Computed values

- bare (110)-oriented molybdenum surface, surface Mo atom (bonded to 10 Mo, and to N of the adsorbate; 0.2 Å above the adsorbate-free surface's top heavy atom; one of 3 alike) beside intact adsorbed Zr(NEtMe)4, coverage 0.65 per nm²: r2SCAN+rVV10 minimum bond distance r_min(Mo–Mo) 2.72 Å, longest Mo-Mo bond distance 3.20 Å, Mo–N bond length to the adsorbate 2.32 Å